At the BEEF-vdW on rescaled rev-vdW-DF2 geometries level, Mg substituting for one Mo atom at a depth of 1.7 Å in Si-terminated hexagonal MoSi2(10-11) (magnesium relaxes away from the ideal site) (remark: the same calculation in rev-vdW-DF2 missed its lab check on pure metals) shows an E_sub (Mg replacing Mo, solid Mg and Mo as references) of 1.57 eV and a segregation energy ΔE_seg referenced to a like site 4.6 Å beneath the surface (negative values favour this site) of -1.17 eV. According to r²SCAN+rVV10 on rescaled rev-vdW-DF2 geometries, Sc in place of one Rh atom 4.5 Å below the stepped Rh(211) surface (remark: the same calculation in rev-vdW-DF2 missed its lab check on pure metals; the slab may have a lower magnetic state) has an E_sub (Sc replacing Rh, solid Sc and Rh as references) of -1.95 eV. At the rev-vdW-DF2 level, Rh-doped Ru(10-11) (one substitutional dopant, site 2.3 Å below the surface) (remark: this method missed its lab check on pure metals) shows an E_sub (Rh replacing Ru, solid Rh and Ru as references) of 0.14 eV and a segregation energy ΔE_seg referenced to a like site 4.4 Å beneath the surface (negative values favour this site) of 0.16 eV. At the rev-vdW-DF2 level, Rh in place of one Co atom 0.9 Å below the Co/Si-terminated CoSi(100) surface (remark: this method missed its lab check on pure metals; the clean slab may be magnetic) shows a ΔE for host + Rh(s) → host with Rh replacing one Co + Co(s, ferromagnetic) of -0.46 eV. At the RPBE on rescaled rev-vdW-DF2 geometries level, Ni in place of one Ta atom 0.9 Å below the N-terminated ε-TaN(10-11) surface (remark: the same calculation in rev-vdW-DF2 missed its lab check on pure metals; a host atom moved far off its site) shows a substitutional formation energy referenced to ferromagnetic solid Ni and to solid Ta of 1.82 eV and a segregation energy ΔE_seg referenced to a like site 3.3 Å beneath the surface (negative values favour this site) of -1.17 eV. According to RPBE on rescaled rev-vdW-DF2 geometries, H in place of one Cu atom 3.7 Å below the Cu(110) surface (H sits at the side of the vacancy, whose formation is included) (remark: the same calculation in rev-vdW-DF2 missed its lab check on pure metals) has an E_f(H_Cu) with μ_H = ½ E(H2, g) and μ_Cu from bulk Cu of 1.31 eV. At the RPBE on rescaled rev-vdW-DF2 geometries level, substitutional Nb at the Al site 4.2 Å below the Al/Ni-terminated NiAl(110) surface (remark: the same calculation in rev-vdW-DF2 missed its lab check on pure metals) shows an E_sub (Nb replacing Al, solid Nb and Al as references) of 1.43 eV. At the r²SCAN+rVV10 on rescaled rev-vdW-DF2 geometries level, Nb substituting for one Si atom in the outermost layer of the Ru/Si-terminated CsCl-type RuSi(110) surface (remark: the same calculation in rev-vdW-DF2 missed its lab check on pure metals) shows an E_sub (Nb replacing Si, solid Nb and Si as references) of 0.48 eV and a segregation energy ΔE_seg referenced to a like site 4.2 Å beneath the surface (negative values favour this site) of -0.09 eV. At the r²SCAN+rVV10 on rescaled rev-vdW-DF2 geometries level, one tantalum atom incorporated substitutionally on the titanium sublattice 4.2 Å beneath the C49-TiSi2(021) surface terminated by silicon (axis setting a < c < b) (remark: the same calculation in rev-vdW-DF2 missed its lab check on pure metals; the real surface would probably be partly covered by its own adatoms) shows an E_sub (Ta replacing Ti, solid Ta and Ti as references) of 0.50 eV and a segregation energy ΔE_seg referenced to a like site 4.5 Å beneath the surface (negative values favour this site) of -0.07 eV. At the r²SCAN+rVV10 on rescaled rev-vdW-DF2 geometries level, the Nb_Ti defect 1.3 Å beneath the Al-terminated (110) surface of Al3Ti (remark: the same calculation in rev-vdW-DF2 missed its lab check on pure metals) shows an E_sub (Nb replacing Ti, solid Nb and Ti as references) of -0.17 eV and a segregation energy ΔE_seg referenced to a like site 4.0 Å beneath the surface (negative values favour this site) of -0.03 eV. At the RPBE on r²SCAN geometries level, Re on Ti's site in amorphous TiB2 (mean over sites) (remark: not checked against measurements; a learned potential made the glass) shows an E_sub (vs. bulk Re and bulk Ti) of 1.20 eV. According to PBEsol on r²SCAN geometries, germanium in place of an tungsten atom in amorphous W50Si20N30 (arithmetic mean over sites) (remark: not checked against measurements; a learned potential made the glass) has an E_sub (vs. bulk Ge and bulk W) of 1.41 eV. At the RPBE on rescaled rev-vdW-DF2 geometries level, a single Nb-for-Co substitution 0.2 Å under the mixed Al–Co termination of CoAl(110) (remark: the same calculation in rev-vdW-DF2 missed its lab check on pure metals) shows a ΔE for host + Nb(s) → host with Nb replacing one Co + Co(s, ferromagnetic) of 1.23 eV and a segregation energy ΔE_seg referenced to a like site 4.1 Å beneath the surface (negative values favour this site) of -1.29 eV. At the BEEF-vdW on rescaled rev-vdW-DF2 geometries level, Nb in place of one Mo atom 0.7 Å below the stepped Mo(321) surface (remark: the same calculation in rev-vdW-DF2 missed its lab check on pure metals) shows an E_sub (Nb replacing Mo, solid Nb and Mo as references) of -0.47 eV and a segregation energy ΔE_seg referenced to a like site 4.0 Å beneath the surface (negative values favour this site) of -0.10 eV. According to RPBE on rescaled rev-vdW-DF2 geometries, Sc in place of one Co atom in the top plane of the ferromagnetic Co(0001) surface (remark: the same calculation in rev-vdW-DF2 missed its lab check on pure metals) has a ΔE for host + Sc(s) → host with Sc replacing one Co + Co(s, ferromagnetic) of -0.91 eV and a segregation energy ΔE_seg referenced to a like site 4.0 Å beneath the surface (negative values favour this site) of -1.15 eV. At the BEEF-vdW on rescaled rev-vdW-DF2 geometries level, the H_Si defect 0.6 Å beneath the Ni-terminated (100) surface of δ-Ni2Si (axis setting b < a < c, H sits beside the vacancy centre, formation of the vacancy included) (remark: the same calculation in rev-vdW-DF2 missed its lab check on pure metals; the clean slab may be magnetic) shows an E_f(H_Si) with μ_H = ½ E(H2, g) and μ_Si from bulk Si of 2.13 eV. According to rev-vdW-DF2, the Ir_Al defect 2.7 Å beneath the Al-terminated (110) surface of γ-TiAl (indices given with respect to the four-atom unit cell) (remark: this method missed its lab check on pure metals) has an E_sub (Ir replacing Al, solid Ir and Al as references) of -1.03 eV and a segregation energy ΔE_seg referenced to a like site 5.5 Å beneath the surface (negative values favour this site) of -0.03 eV. At the rev-vdW-DF2 level, a single Ni-for-Ti substitution 0.8 Å under the mixed Si–Ti termination of TiSi(210) (b shortest, a longest axis (b < c < a)) (remark: this method missed its lab check on pure metals) shows a substitutional formation energy referenced to ferromagnetic solid Ni and to solid Ti of 1.45 eV and a segregation energy ΔE_seg referenced to a like site 5.1 Å beneath the surface (negative values favour this site) of -0.70 eV. According to rev-vdW-DF2, Nb-doped Pt(111) (one substitutional dopant, site 4.6 Å below the surface) (remark: this method missed its lab check on pure metals) has an E_sub (Nb replacing Pt, solid Nb and Pt as references) of -3.40 eV. At the PBEsol on r²SCAN geometries level, yttrium in place of an zirconium atom in amorphous Ru50Zr50 (arithmetic mean over sites) (remark: not checked against measurements; a learned potential made the glass; only 1 site gave a value) shows an E_sub (vs. bulk Y and bulk Zr) of 0.49 eV. At the PBEsol on r²SCAN geometries level, lithium in place of an tantalum atom in amorphous Ta4N (arithmetic mean over sites) (remark: not checked against measurements; a learned potential made the glass) shows an E_sub (vs. bulk Li and bulk Ta) of 0.86 eV. According to r²SCAN+rVV10 on rescaled rev-vdW-DF2 geometries, Zr in place of one Si atom 3.8 Å below the Co/Si-terminated CoSi2(110) surface (remark: the same calculation in rev-vdW-DF2 missed its lab check on pure metals) has an E_sub (Zr replacing Si, solid Zr and Si as references) of 0.68 eV. At the RPBE on rescaled rev-vdW-DF2 geometries level, the H_Mo defect 2.4 Å beneath the Si-terminated (110) surface of Mo3Si (vacancy formation included, H at the side of the vacancy) (remark: the same calculation in rev-vdW-DF2 missed its lab check on pure metals) shows an E_f(H_Mo) with μ_H = ½ E(H2, g) and μ_Mo from bulk Mo of 2.01 eV and a segregation energy ΔE_seg referenced to a like site 4.1 Å beneath the surface (negative values favour this site) of -0.11 eV. At the r²SCAN level, vanadium in place of an zirconium atom in amorphous Zr41Si11N48 (arithmetic mean over sites) (remark: not checked against measurements; a learned potential made the glass) shows an E_sub (vs. bulk V and bulk Zr) of 1.57 eV. According to RPBE on rescaled rev-vdW-DF2 geometries, substitutional Ag at the Ni site 0.1 Å below the Ni/Si-terminated NiSi(010) surface (axes chosen so that b < a < c) (remark: the same calculation in rev-vdW-DF2 missed its lab check on pure metals) has a ΔE for host + Ag(s) → host with Ag replacing one Ni + Ni(s, ferromagnetic) of 0.72 eV and a segregation energy ΔE_seg referenced to a like site 5.0 Å beneath the surface (negative values favour this site) of -1.63 eV. According to rev-vdW-DF2, substitutional Nb on the Rh site 3.3 Å below the Si-terminated (011) surface of MnP-type RhSi (axes chosen so that b < a < c) (remark: this method missed its lab check on pure metals) has an E_sub (Nb replacing Rh, solid Nb and Rh as references) of 1.66 eV. According to BEEF-vdW on rescaled rev-vdW-DF2 geometries, a single Ge-for-Ti substitution 0.2 Å under the mixed Si–Ti termination of Ti5Si3(0001) (remark: the same calculation in rev-vdW-DF2 missed its lab check on pure metals; a whole plane shifted sideways, so it may depend on the slab's size) has an E_sub (Ge replacing Ti, solid Ge and Ti as references) of 0.30 eV and a segregation energy ΔE_seg referenced to a like site 5.1 Å beneath the surface (negative values favour this site) of -2.20 eV. According to PBEsol on r²SCAN geometries, gold in place of an palladium atom in amorphous Pd80Si20 (arithmetic mean over sites) (remark: not checked against measurements; a learned potential made the glass) has an E_sub (vs. bulk Au and bulk Pd) of 0.39 eV. At the r²SCAN level, platinum in place of an zirconium atom in amorphous Zr41Si11N48 (arithmetic mean over sites) (remark: not checked against measurements; a learned potential made the glass) shows an E_sub (vs. bulk Pt and bulk Zr) of 2.85 eV. According to r²SCAN+rVV10 on rescaled rev-vdW-DF2 geometries, substitutional Zr at a top-layer Si site of the Si-terminated PtSi(011) surface (axes chosen so that b < a < c) (remark: the same calculation in rev-vdW-DF2 missed its lab check on pure metals) has an E_sub (Zr replacing Si, solid Zr and Si as references) of -0.01 eV and a segregation energy ΔE_seg referenced to a like site 5.1 Å beneath the surface (negative values favour this site) of -0.29 eV.